## film of calcium(110) [Fm-3m] on zinc selenide (110) [F-43m]
r2SCAN+rVV10 results
minimum atom–atom distance between film and substrate: 2.84 Å
interfacial dipole: -1.39 eV

## film of lanthanum antimonide (100) [Fm-3m] on molybdenum disulfide (0001) [R3m]
r2SCAN+rVV10 results
remark: this method failed a lab check: work of separation
work of separation W_sep: 0.497 J m-2

## film of Zr2Ni(211) [I4/mcm] on bismuth selenide (0001) [R-3m]
r2SCAN+rVV10 results
minimum atom–atom distance between film and substrate: 2.46 Å
interfacial dipole: -1.47 eV

## P63/m LaBr3(10-10) on R-3m YOF(01-12)
r2SCAN+rVV10 results
work of separation W_sep: 0.166 J m-2
minimum atom–atom distance between film and substrate: 2.93 Å
interfacial dipole: -0.194 eV

## film of Ti2AlN(0001) [P63/mmc] on indium monoselenide (0001) [R3m]
r2SCAN+rVV10 results
minimum atom–atom distance between film and substrate: 2.45 Å
interfacial dipole: -0.188 eV

## film of germanium(110) [Fd-3m] on Ca3SnO(110) [Pm-3m]
r2SCAN+rVV10 results
work of separation W_sep: 1.63 J m-2
minimum atom–atom distance between film and substrate: 2.57 Å
interfacial dipole: 2.48 eV

## film of tungsten diphosphide (010) [Cmc21] on tantalum nitride (100) [Fm-3m]
r2SCAN+rVV10 results
work of separation W_sep: 1.84 J m-2
minimum atom–atom distance between film and substrate: 2.54 Å
contact potential across the interface: 1.79 eV

## ruthenium diphosphide (010) [Pnnm]/tin dioxide (100) [P42/mnm] heterointerface
r2SCAN+rVV10 with HSE06 band edges results
valence band offset ΔE_v (positive if lower in SnO2): 2.05 eV
conduction band offset ΔE_c (positive if lower in SnO2): 0.247 eV

## film of lanthanum oxide (110) [Ia-3] on antimony selenide (100) [Pnma]
r2SCAN+rVV10 results
work of separation W_sep: 0.601 J m-2
minimum atom–atom distance between film and substrate: 1.99 Å
interfacial dipole: -1.86 eV

## YRh6Si4 (P-6m2)
r2SCAN meta-GGA results
formation energy: -1.05 eV per atom

## film of FeNi(101) [P4/mmm] on copper(111) [Fm-3m]
r2SCAN+rVV10 results
work of separation W_sep: 4.17 J m-2
minimum atom–atom distance between film and substrate: 2.51 Å
contact potential across the interface: -0.0534 eV

## yttrium indium oxide (11-20) [P63cm]/Sr3P4(110) [Fdd2] heterointerface
r2SCAN+rVV10 with HSE06 band edges results
valence band offset ΔE_v (positive if lower in Sr3P4): -1.96 eV
conduction band offset ΔE_c (positive if lower in Sr3P4): 0.109 eV

## Pnma LaBO3(101) on P63mc ZnO(10-10)
r2SCAN+rVV10 results
work of separation W_sep: 1.13 J m-2
minimum atom–atom distance between film and substrate: 2.01 Å
interfacial dipole: -0.726 eV

## molybdenum sulfide selenide/tin diselenide van der Waals heterostructure
r2SCAN+rVV10 results
adhesion energy: 15.1 meV/Å²
interlayer distance: 3.39 Å
interfacial dipole: 0.0613 eV

## P4/nmm LiOH(001) on Fm-3m SrO(100)
r2SCAN+rVV10 with HSE06 band edges results
valence band offset ΔE_v (positive if lower in SrO): -1.88 eV
conduction band offset ΔE_c (positive if lower in SrO): -0.464 eV

## P4/nmm PrOI(001) on Fd-3m Ge(100)
r2SCAN+rVV10 with HSE06 band edges results
remark: 4f levels left out
valence band offset ΔE_v (positive if lower in Ge): -2.05 eV
conduction band offset ΔE_c (positive if lower in Ge): 1.60 eV

## film of palladium(110) [Fm-3m] on lanthanum oxide (110) [Ia-3], fit 2
r2SCAN+rVV10 results
minimum atom–atom distance between film and substrate: 2.05 Å
interfacial dipole: 2.29 eV

## Fm-3m Cu(111) on Pnma SrCaSi(100)
r2SCAN+rVV10 results
minimum atom–atom distance between film and substrate: 2.50 Å
interfacial dipole: 2.72 eV

## film of boron nitride (0001) [P63/mmc] on zinc metatitanate (0001) [R-3]
r2SCAN+rVV10 results
work of separation W_sep: 0.542 J m-2
minimum atom–atom distance between film and substrate: 2.47 Å
interfacial dipole: -1.13 eV

## double perovskite Ba2InNbO6
G₀W₀@r2SCAN results
calculated minimum direct gap minus fundamental gap from G0W0, excluding exciton binding: 0.06 eV

## film of dinickel silicide (101) [Pnma] on zirconium(0001) [P63/mmc]
r2SCAN+rVV10 results
work of separation W_sep: 4.41 J m-2
minimum atom–atom distance between film and substrate: 2.43 Å
contact potential across the interface: 0.578 eV

## Pm-3m ScPt3(100) on I-42d CaGeN2(001)
r2SCAN+rVV10 results
remark: this method failed a lab check: work of separation
work of separation W_sep: 3.11 J m-2

## film of potassium telluride (111) [Fm-3m] on Al6Ge5(10-11) [R-3c]
r2SCAN+rVV10 results
minimum atom–atom distance between film and substrate: 2.69 Å
interfacial dipole: -2.60 eV

## P-6m2 MoC(11-20) on R-3c Ga2O3(0001)
r2SCAN+rVV10 results
remark: this method failed a lab check: work of separation
work of separation W_sep: 1.89 J m-2